Calculated properties

We ran DFT-r2SCAN on the 57Fe Mössbauer resonance in Fe3Pu(BO3)4 (space group C2, No. 5) and found that its average isomer shift relative to α-Fe is 0.54 mm/s.